monoclinic SrMg7Al5 (Cm), Mg_Al^× defect (12-fold site), 26 atoms per supercell, pure elements as reference / PBEsol / defect formation energy 0.02 eV
trigonal Mg2HgZn3Te6 (P3m1), Va_Te^× defect (site 3 of 6), 36 atoms per supercell, pure elements as reference / r2SCAN / defect formation energy 1.26 eV
rhombohedral ordered In0.5Al0.5P0.125As0.875 (R3m), Va_In^× defect (site 4 of 4), 48 atoms per supercell, pure elements as reference / PBEsol (remark: doubtful) / defect formation energy 2.84 eV
trigonal ordered WS0.5SeTe0.5 (P3m1), Se_W^× defect (next to 3 S and 3 Se), 24 atoms per supercell, pure elements as reference / HSE06+D3(BJ) (remark: doubtful: it includes the strain energy of another functional's geometry) / defect formation energy 5.03 eV
cubic TaFeCo4 (F-43m), Va_Ta^× defect, 24 atoms per supercell, pure elements as reference / PET-OMat-S (machine-learned potential) / defect formation energy 3.67 eV
cubic Ca6Mg2N (Fm-3m), Ca_i^× defect, 36 atoms per supercell, pure elements as reference / HSE06 (remark: doubtful: it includes the strain energy of another functional's geometry) / defect formation energy 2.84 eV
monoclinic Zr2Ta2MoC5 (C2/m), Va_Zr^× defect, 30 atoms per supercell, pure elements as reference / r2SCAN / defect formation energy 5.77 eV
SnGe3 (I-42d), neutral H interstitial, 32-atom cell, Ge-rich / PET-OMat-S (machine-learned potential) / defect formation energy 0.92 eV
monoclinic In4Ga2P3Sb3 (C2), P_In^× defect (site 2 of 2), 24 atoms per supercell, pure elements as reference / PBEsol (remark: doubtful: it relaxed to a cell whose proportions differ from the given one's by over 8%) / defect formation energy 1.75 eV
Fe7Co (Pmmm), neutral Co vacancy, 32-atom cell, Co-rich / PET-OMat-S (machine-learned potential) / defect formation energy 2.17 eV
tetragonal CrRh2Sn (I4/mmm), Va_Cr^× defect, 32 atoms per supercell, pure elements as reference / PBEsol / defect formation energy 1.06 eV
trigonal Rh3Ge2 (P-3m1), H_i^× defect, Ge-rich limit, 30-atom supercell / optB88-vdW (remark: doubtful: it includes the strain energy of another functional's geometry) / defect formation energy 0.60 eV
tetragonal ordered YIr2Ge0.5Si1.5 (P-4m2), B_i^× defect, 30 atoms per supercell, pure elements as reference / optB88-vdW (remark: doubtful: it includes the strain energy of another functional's geometry) / defect formation energy 1.37 eV
tetragonal Sr2CoPtN (P4/mmm), Va_Sr^× defect, 30 atoms per supercell, pure elements as reference / PBEsol / defect formation energy 3.73 eV
orthorhombic Ta4NbV3C8 (Pmm2), Va_Ta^× defect (site 2 of 3), 32 atoms per supercell, pure elements as reference / PBEsol / defect formation energy 4.96 eV
trigonal Na2BeGeAs2 (P3m1), Ge_As^× defect (next to 3 Ge), 54 atoms per supercell, pure elements as reference / PET-OMat-S (machine-learned potential) / defect formation energy 0.91 eV